First-principles data

compound	system	theory	remark	log10 of the equilibrium fractional coverage by the intact molecule at 250 °C, ignoring reactions
bare W(110) surface	HfCl4 adsorbed on a full inhibitor layer of CF3COOH (bound by CF3COOH → C2OF3* + O* + ½ H2; 3.4 per nm²), less one molecule per cell,, 1.48 nm² cell, gas at 10 Pa	transition-state theory on optB88-vdW//r²SCAN+rVV10	not checked against measurements; with estimated vibrations	-2.9
Cu<sub>2</sub>O(100) with 5.6 bridging OH/nm² (model of native copper oxide)	tetrakis(tert-butoxo)hafnium adsorbed, 1.43 nm² cell, gas at 10 Pa	transition-state theory on r²SCAN+rVV10	not checked against measurements; crowded by its periodic images; includes a rearrangement of the surface	-5.8